DFT results

a-In–Ga–Zn–O with cation ratio In:Ga:Zn = 1:2:1, O atom (bonded to 1 In, 1 Ga and 1 Zn at 1.86 to 2.15 Å), sample 1, generated by quenching, no defect introduced | r2SCAN (remark: such values missed their lab check; a learned potential made the glass) | nuclear quadrupole coupling constant C_Q of ¹⁷O 5.76 MHz | asymmetry parameter of the nuclear quadrupole interaction 0.05